| Formula | Space group | System | experimental value | Functional | Remark | Result |
|---|---|---|---|---|---|---|
| ScZrZn₂ | - | (010)-oriented film, t_film ≈ 14 Å, surface ∥ parent {110}_cubic, outermost Sc → Li | - | DFT-PBEsol | - | work function φ 3.99 eV |
| CuZnAs | Cmc2₁ | S incorporated on the As sublattice (S_{As}), 1 of 8 replaced | - | hybrid DFT (HSE06) | - | energy of substitution 0.32 eV |
| TaWS4 | R3m | neutral Ta vacancy, 24-atom cell | - | DFT (LDA) | - | electronic density of states near the Fermi level (within about 0.4 eV) 0.285 states/eV per atom |
| CuTa₂O₆ | P-1 | (001) surface plane, 11.9 Å thick layer | bulk CuTa2O6 (phase not stated): band gap = 2.4 eV (approximate) | hybrid DFT (HSE06) | not the ground state | computed VBM–CBM gap 3.87 eV |
| Cd4HgS4Se | Cm | neutral S vacancy (site 2 of 4), 30-atom cell | - | hybrid DFT (HSE06) | - | computed largest spacing between adjacent energy levels near the Fermi level 1.495 eV; computed E_LUMO − E_HOMO 1.495 eV |
| Ta₃Mo₅ | Cmmm | neutral Mo-on-Ta antisite (Mo_{Ta}) (site 1 of 2), Mo-rich environment, 32 atoms per supercell | - | DFT (r2SCAN) | - | formation enthalpy -0.12 eV |
| ZrRu2SiGe | I4mm | - | - | DFT (r2SCAN) | - | cell volume per atom 16.0 Å³ per atom |
| In2S3 | Pbam | P substituting for S (site 2 of 3), 1 in 24 | - | r2SCAN+D3(BJ) | - | length of lattice vector a 9.447 Å; lattice parameter b 13.24 Å; c-axis length 3.817 Å; average of the 3 shortest interatomic distances from the doping site 2.536 Å; relative variation of the volume per atom -0.305 % |
| Ti₃Al | I4/mmm | (100) surface plane, 7.9 Å thick layer | - | EAM (force field) | - | surface energy per unit area 1.31 J/m^2 |
| Au₈CuGe₂ | C2/m | neutral native Cu interstitial (Cuᵢ), 33-atom supercell, referenced to the pure elements | - | DFT-PBEsol | doubtful: the cells may differ in a second way, such as a distortion that only some of them made, so their differences needn't come from the stated change | formation enthalpy 0.37 eV |
| LaPdCd | P-62m | (10-10) surface plane, 6.6 Å thick layer | - | hybrid DFT (HSE06) | - | work function φ 2.87 eV |
| Na₆CdGe₂ | C2/m | Sb incorporated on the Cd sublattice (Sb_{Cd}), 1 of 4 replaced | - | r2SCAN+SOC | doubtful: it includes the strain energy of another functional's geometry | energy of substitution 0.07 eV |